Simulation summary

rock-salt ZrN (Fm-3m), -1.6% biaxial strain in the (111) plane
functional: DFT-r2SCAN
min. optical phonon freq. at Γ (imag. as negative): 498.2 cm⁻¹

TlAsTe2 (R3m)
functional: DFT-PBEsol
min. optical phonon freq. at Γ (imag. as negative): 46.51 cm⁻¹

Ag2SiS3 (Cmc21, No. 36)
functional: DFT-r2SCAN
min. optical phonon freq. at Γ (imag. as negative): 24.24 cm⁻¹

PbCdSe2 (P-4m2)
functional: DFT-r2SCAN
min. optical phonon freq. at Γ (imag. as negative): -31.71 cm⁻¹

VSb2 (I4/mcm, No. 140)
functional: MACE-MPA-0 (machine-learned potential)
min. optical phonon freq. at Γ (imag. as negative): 100.0 cm⁻¹

Fe3Si (Fm-3m), -0.8% uniaxial strain along [001]
functional: DFT-PBEsol
min. optical phonon freq. at Γ (imag. as negative): 264.8 cm⁻¹

Ni2HfAs2 (P-3m1, No. 164)
functional: DFT-PBEsol
min. optical phonon freq. at Γ (imag. as negative): 87.97 cm⁻¹

VPd2Cu (P4/mmm, No. 123)
functional: DFT (LDA)
min. optical phonon freq. at Γ (imag. as negative): 112.9 cm⁻¹

MgCdZn2Se4 (P3m1)
functional: DFT-r2SCAN
min. optical phonon freq. at Γ (imag. as negative): 33.37 cm⁻¹
lattice thermal conductivity (κxx + κyy + κzz)/3 at 300 K: 6.618 W/mK
phonon thermal conductivity perpendicular to the c-axis at 300 K: 7.564 W/mK
lattice contribution to the c-axis thermal conductivity at 300 K: 4.725 W/mK
isotopically pure lattice thermal conductivity κ_pure at 300 K, averaged over x, y and z: 6.871 W/mK

InBiO4 (P2/c), +3% biaxial strain in the (001) plane, other dimensions held
functional: PET-OMAD-S (machine-learned potential)
min. optical phonon freq. at Γ (imag. as negative): 94.61 cm⁻¹

Cs2PbSe2O8 (R-3m, No. 166)
functional: DFT-r2SCAN
min. optical phonon freq. at Γ (imag. as negative): -26.19 cm⁻¹
⟨ε∞⟩: 3.114
n_avg (long-wavelength limit, mean over directions): 1.765
refractive index difference ne − no: -0.074

PdNi2Ge4 (R-3m, No. 166), ε_biax = +4.5% in the (0001) plane, all other strains zero
functional: DFT-r2SCAN
min. optical phonon freq. at Γ (imag. as negative): 50.19 cm⁻¹

NaCuHgSnSe4 (I-4, No. 82)
functional: SevenNet-0 (machine-learned potential)
min. optical phonon freq. at Γ (imag. as negative): 25.37 cm⁻¹

NaAg2AlCl6 (R3, No. 146)
functional: PET-OMat-S (machine-learned potential)
min. optical phonon freq. at Γ (imag. as negative): 19.25 cm⁻¹

Ti4Zn3 (P6/mmm, No. 191)
functional: DFT-PBEsol
min. optical phonon freq. at Γ (imag. as negative): 130.5 cm⁻¹

NiRh3Al8 (Pm-3m, No. 221)
functional: PET-OMat-S (machine-learned potential)
min. optical phonon freq. at Γ (imag. as negative): 106.3 cm⁻¹

Cu2CdSiSeTe3 (Cm, No. 8), [100] axis strained uniaxially by -1%
functional: DFT-r2SCAN
min. optical phonon freq. at Γ (imag. as negative): 45.06 cm⁻¹

SnPb4Ge5 (R3m)
functional: PET-MAD-S 1.6 (machine-learned potential)
min. optical phonon freq. at Γ (imag. as negative): 22.38 cm⁻¹

InNbO4 (P2/c, No. 13), under an applied pressure of 8 GPa
functional: DFT-PBEsol
min. optical phonon freq. at Γ (imag. as negative): 117.6 cm⁻¹

B3As2Sb (P-4m2), on the lattice of B3P2Sb
functional: DFT-PBEsol
min. optical phonon freq. at Γ (imag. as negative): 93.85 cm⁻¹

InAl4NAs4 (R3m, No. 160)
functional: DFT-PBEsol
min. optical phonon freq. at Γ (imag. as negative): 43.02 cm⁻¹

LiHTe (P21/m, No. 11)
functional: MACE-MPA-0 (machine-learned potential)
remark: doubtful: it relaxed to a cell whose proportions differ from the given one's by over 8%
min. optical phonon freq. at Γ (imag. as negative): -119.4 cm⁻¹

LaIn2BiTe4 (P2/m, No. 10), ε_biax = +3.6% in the (001) plane, all other strains zero
functional: BEEF-vdW
remark: doubtful: differences from other cells or methods may come from unequal k-meshes, smearings or other settings
min. optical phonon freq. at Γ (imag. as negative): -32.90 cm⁻¹

BaSiF6 (Fm-3m)
functional: r2SCAN+D3(BJ)
min. optical phonon freq. at Γ (imag. as negative): -38.25 cm⁻¹
⟨ε∞⟩: 1.751
n_avg (long-wavelength limit, mean over directions): 1.323
refractive index difference ne − no: 0.000